Calculated properties

r²SCAN run on Sc3Rh2Ag in #123 finished: resistivity–mean free path product along the worst axis = 13.7 ×10⁻¹⁶ Ω m²
r²SCAN run on Mg4ZrNb3N8 in #166 finished: resistivity–mean free path product along the worst axis = 39.3 ×10⁻¹⁶ Ω m²
r²SCAN run on CoGa2 in #70 finished: resistivity–mean free path product along the worst axis = 18.8 ×10⁻¹⁶ Ω m²
r²SCAN run on VCo2Zn in #123 finished: resistivity–mean free path product along the worst axis = 15.7 ×10⁻¹⁶ Ω m²
r²SCAN run on Ag4Au4Ge in #139 finished: resistivity–mean free path product along the worst axis = 14.7 ×10⁻¹⁶ Ω m²
r²SCAN run on Hf2RhPt in #63 finished: resistivity–mean free path product along the worst axis = 79.6 ×10⁻¹⁶ Ω m²
r²SCAN run on Cu2Ag3Au2 in #65 finished: resistivity–mean free path product along the worst axis = 12.8 ×10⁻¹⁶ Ω m²
r²SCAN run on LaYGa2 in P4/mmm finished: resistivity–mean free path product along the worst axis = 29.6 ×10⁻¹⁶ Ω m²
r²SCAN run on Hf3Co2Rh in #65 finished: resistivity–mean free path product along the worst axis = 20.6 ×10⁻¹⁶ Ω m², transport spin polarization = 33 %
r²SCAN run on Co2Ni in I41/amd finished: resistivity–mean free path product along the worst axis = 9.48 ×10⁻¹⁶ Ω m², transport spin polarization = 65 %
r²SCAN run on V6MnRh in Amm2 finished: resistivity–mean free path product along the worst axis = 16.0 ×10⁻¹⁶ Ω m², transport spin polarization = -8 %
r2SCAN+rVV10 run on BaCu2BiSb in #129 finished: resistivity–mean free path product along the worst axis = 59.9 ×10⁻¹⁶ Ω m²
r²SCAN run on Ba3Al2Sn2 in #71 finished: resistivity–mean free path product along the worst axis = 412 ×10⁻¹⁶ Ω m²
r²SCAN run on Sr4InGa2 in #166 finished: resistivity–mean free path product along the worst axis = 53.2 ×10⁻¹⁶ Ω m², transport spin polarization = -82 %
r²SCAN run on CoRh5 in Pmmm finished: resistivity–mean free path product along the worst axis = 9.51 ×10⁻¹⁶ Ω m²
r²SCAN run on Eu2PdAuIn4 in #38 finished: resistivity–mean free path product along the worst axis = 21.4 ×10⁻¹⁶ Ω m², transport spin polarization = -23 %